Calculated properties

- Si(100)(2×1) with two Br atoms per dimer (one on each Si), etch step (*Si)2(*SiBr)SiBr + H2O(g) → (*Si)2(*SiBr)Si(OH) + HBr(g) (H2O replacing Br), periodic slab with a lateral area of 1.18 nm²: HSE06-D3(BJ)//r2SCAN+rVV10 with a ωB97M-V cluster correction (remark: not checked against measurements) energy of adsorption before reaction (negative = favourable) -0.27 eV, energy of the separated products relative to the separated reactants 0.20 eV, final-state energy relative to the separated reactants (products still adsorbed) -0.08 eV, E_des of the gaseous product 0.28 eV
- OH-terminated α-cristobalite SiO2(101) with 4.9 OH nm⁻² as single silanols, reaction O-SiCl3* + H2 → O-SiHCl2* + HCl (co-reactant's ligand exchange; following O-H* + SiCl4 → O-SiCl3* + HCl; the grafted Si is bonded to one O of the surface), periodic cell with a 1.63 nm² cross section: RPBE//r2SCAN+rVV10 (remark: not checked against measurements) pre-reaction adsorption energy (negative = energetically favorable) 0.07 eV, energy of the separated products relative to the separated reactants 0.63 eV, net energy change from isolated reactants to isolated products at the most favorable site examined 0.59 eV, energy change on going from infinitely separated reactants to surface-bound products, before any desorb 0.70 eV, energy required to desorb the gaseous product -0.07 eV
- Ge(100)(2×1) with two H atoms per dimer (one on each Ge), etch step Br2(g) → Br (held as an anion, near the surface but with no covalent bond to it) + Br (on a further Ge and a further Ge), with the surface's Ge-Ge parted (the first reaction of Br2 near the Ge-Ge back bond of (*Ge)2GeBr2; once the site has reacted with 1 HBr), periodic slab with a lateral area of 1.28 nm²: HSE06-D3(BJ)//r2SCAN+rVV10 (remark: not checked against measurements) energy of adsorption before reaction (negative = favourable) -0.53 eV, energy of the product state with respect to the non-interacting reactants -0.83 eV
- β-Si3N4(0001) surface with 6.0 NH2/nm² and 6.0 NH/nm², reaction N-H* + SiMe2(OMe)2 → N-SiMe2(OMe)* + MeOH (first ligand exchange), periodic cell with a 1.50 nm² cross section: HSE06-D3(BJ)//r2SCAN+rVV10 with a ωB97M-V cluster correction (remark: not checked against measurements) pre-reaction adsorption energy (negative = energetically favorable) -0.59 eV, energy of the separated products relative to the separated reactants 0.00 eV, energy change on going from infinitely separated reactants to surface-bound products, before any desorb -0.42 eV, energy required to desorb the gaseous product 0.42 eV